DFT results

* InGaO3 [Pna21]: the study of doping limits (r²SCAN, against HSE06's band edges) E_C − E_F at the n-type doping limit -1.35 eV, lowest Fermi level attainable by p-type doping, referenced to the VBM 1.43 eV
* Mg4V2O9 [P-3c1]: the study of doping limits (r²SCAN, against HSE06's band edges) E_C − E_F at the n-type doping limit 0.04 eV, lowest Fermi level attainable by p-type doping, referenced to the VBM 1.72 eV